Computed values

| Crystal | Space group | Case | Method | Remark | Formation energy from the elements [eV per atom] |
|---|---|---|---|---|---|
| Ti2Zn3Rh3 | R-3m, no. 166 | (1,1) superlattice | OFR2 | doubtful: it includes the strain energy of another functional's geometry | -0.42 |
| Ti2Ta2NbWCo2 | P-4m2, no. 115 | (2,2) superlattice | PET-OMat-S (machine-learned potential) | - | -0.10 |
| MnFe2Si | Fm-3m | - | PBEsol | - | -0.42 |
| BaSrCa2Ag2 | C2/m | 2 + 2 superlattice | optPBE-vdW | doubtful: it includes the strain energy of another functional's geometry | -0.22 |
| ZrCuSi | Pnma, no. 62 | - | PBEsol | - | -0.74 |
| TiCuAu | P6/mmm, no. 191 | (2,2) superlattice | LAK | doubtful: it includes the strain energy of another functional's geometry | -0.05 |
| LiLa2AuO2S2 | P-4m2, no. 115 | - | PBEsol | - | -2.27 |
| V4MnCrAl2 | Pmmm, no. 47 | (2,2) superlattice | PBEsol | - | -0.17 |
| Fe3AlSi2 | P4/mmm, no. 123 | - | r²SCAN | doubtful | -0.29 |
| BaCaO4 | Cmmm, no. 65 | (1,1) superlattice | OFR2 | - | -1.93 |
| CaCdP | C2/m, no. 12 | - | vdW-DF3-opt1 | doubtful: it includes the strain energy of another functional's geometry | -0.75 |
| Hf2CrZn | P4/mmm | - | r²SCAN+rVV10 | - | -0.01 |